| Formula | Space group | System | Theory | Remark | Result |
|---|---|---|---|---|---|
| tetragonal YCo2Ga2 | P4/nmm | - | r²SCAN | - | density of states within about 0.2 eV of the Fermi level 0.627 states/eV per atom |
| TaVW4 | P4/mmm | (110) surface, 4.4 Å film | r²SCAN | - | density of states within about 0.2 eV of the Fermi level 1.226 states/eV per atom |
| monoclinic La6NO5 | C2/m | (010) surface plane, film thickness 10.9 Å | HSEsol | - | density of states within about 0.2 eV of the Fermi level 0.513 states/eV per atom |
| Ta8Pd | I4/mmm | (100) surface, 4.8 Å film | HISS | doubtful | density of states within about 0.2 eV of the Fermi level 0.504 states/eV per atom |
| orthorhombic TiMo11 | Cmmm | (010) surface plane, film thickness 6.6 Å | r²SCAN | - | density of states within about 0.2 eV of the Fermi level 0.980 states/eV per atom |
| tetragonal NiAu2 | I4/mmm | (110) surface plane, film thickness 6.0 Å | LDA | doubtful | density of states within about 0.2 eV of the Fermi level 1.519 states/eV per atom |
| orthorhombic Fe5NiAl6 | Cmmm | (010) surface plane, film thickness 6.0 Å | r²SCAN | - | density of states within about 0.2 eV of the Fermi level 0.641 states/eV per atom; spin polarisation near the Fermi level -43.82 %; largest spin moment on one atom 2.415 μB |
| orthorhombic TaNb2Mo3 | Amm2 | (010) surface plane, film thickness 8.0 Å | PBEsol | - | density of states within about 0.2 eV of the Fermi level 1.042 states/eV per atom |
| hexagonal La3NiSn | P63/mmc | (10-10) surface plane, film thickness 6.4 Å | r²SCAN | doubtful | density of states within about 0.2 eV of the Fermi level 1.044 states/eV per atom |
| orthorhombic ZrMoO4 | Cmmm | (100) surface plane, film thickness 13.4 Å | PBEsol | - | density of states within about 0.2 eV of the Fermi level 0.350 states/eV per atom; spin polarisation near the Fermi level 93.07 %; largest spin moment on one atom 1.185 μB |
| Ti2VMo2 | - | (0001) film, about 14 Å thick (on the ordered crystal's own axes) | rMS-RPBEl | - | density of states within about 0.2 eV of the Fermi level 1.187 states/eV per atom |
| orthorhombic Mg3PtPd | Cmcm | (010) surface plane, film thickness 15.9 Å | r²SCAN | - | density of states within about 0.2 eV of the Fermi level 0.344 states/eV per atom |
| tetragonal SrNi2Ga2 | I4/mmm | (100) surface plane, film thickness 12.4 Å | r²SCAN | - | density of states within about 0.2 eV of the Fermi level 0.592 states/eV per atom |
| hexagonal Sc3O | P6322 | (11-20) surface plane, film thickness 5.6 Å | PBEsol | - | density of states within about 0.2 eV of the Fermi level 1.363 states/eV per atom |
| monoclinic Pd5Sn | C2/m | - | PBEsol | - | density of states within about 0.2 eV of the Fermi level 0.730 states/eV per atom; shear modulus (Hill average) 48.88 GPa; Young's modulus (Hill average) 135.0 GPa; Poisson's ratio (Hill average) 0.381; longitudinal speed of sound in a polycrystal 4.639 km/s; transverse speed of sound in a polycrystal 2.036 km/s |
| CoNi2Al2 | - | (10-11)-oriented slab, thickness: approx. 9 Å, indexing: ordered cell, substitution: Cu for outermost Al | PBEsol | - | density of states within about 0.2 eV of the Fermi level 1.004 states/eV per atom; spin polarisation near the Fermi level -25.83 %; largest spin moment on one atom 0.892 μB |